DFT results

When monoclinic Ag1 Cu1 Te3 Zr1(2 0 -1) surface [C2/m] (terminated by Te over Te and Zr, from the bulk band edges) is calculated with HSE, the ionization potential (IP) is 5.01 eV.
When V_O[0] in orthorhombic Ba1 Fe2 O1 S2 [Pmmn] (O-rich regime) is calculated with r²SCAN, the E_f is 4.99 eV.
We ran r2SCAN+rVV10 on the (011) surface of Ba3SiS5 [Pnma] (ending in S over Ba) and found that its surface relaxation Δz of the outer S atoms (relative to the slab center, outward positive) is -0.20 Å.
When Sb_Ge in tetragonal As4 Be2 Ge1 Si1 [I-4] (optimal growth conditions for forming the defect) is calculated with r2SCAN with HSE06 band edges, the energy of defect formation with the Fermi level at the gap centre is 0.87 eV.
When Li on Cd's site in Cd2Sn2AsP3 [C2] is calculated with r2SCAN+rVV10 with HSE06 band edges, the (−/0) level relative to the valence band maximum is 0.02 eV and the (−/0) level's depth below the conduction band minimum is 0.94 eV.
When Cd vacancy in chalcopyrite CdSnP2 [I-42d] is calculated with r2SCAN+rVV10 with HSE06 band edges (remark: further charges may be stable), the (+/2+) level relative to the valence band maximum is 0.29 eV, the (+/2+) level's depth below the conduction band minimum is 0.91 eV, the (2−/+) level relative to the valence band maximum is 0.48 eV and the (2−/+) level's depth below the conduction band minimum is 0.72 eV.
When Ca migration by the interstitial mechanism in BN [P63/mmc] (hexagonal, charge +2) is calculated with r²SCAN, the migration barrier in the (0 0 1) plane is 0.40 eV.
We ran r2SCAN with HSE06 band edges on S_i in rhombohedral S1 Se1 Zn2 [R3m] (optimal growth conditions for forming the defect) and found that its energy of defect formation with the Fermi level at the gap centre is 2.35 eV.
We ran r2SCAN+rVV10 on monoclinic Ca1 Ge3 S4 [Pm] and found that its enthalpy of formation is -0.78 eV/atom.
When zinc-site vanadium in orthorhombic Be1 O3 Zn2 [Imm2] is calculated with r2SCAN with HSE06 band edges (remark: further charges may be stable), the (2+/3+) level relative to the valence band maximum is 1.07 eV, the (2+/3+) level's depth below the conduction band minimum is 2.50 eV, the (+/2+) level relative to the valence band maximum is 1.74 eV and the (+/2+) level's depth below the conduction band minimum is 1.83 eV.
We ran r²SCAN on V_Sr[0] in trigonal O2 Sn3 Sr9 [P-3m1] (Sr-rich chemical potentials, position 6i, (x, y, z) = (0.17, 0.83, 0.33)) and found that its E_f is 0.62 eV.
When V_F[0] in tetragonal Ag2 F6 Rh1 [P4_2/mnm] (Wyckoff 4f, x = 0.27, y = 0.27, z = 0, fluorine-rich growth conditions) is calculated with r²SCAN, the formation energy before relaxation is 3.21 eV and the change in total magnetic moment is -1 μ_B.